Calculated properties

V2CoAl (I4/mmm)
functional: r2SCAN
lattice constant a: 4.059 Å
lattice constant c: 12.26 Å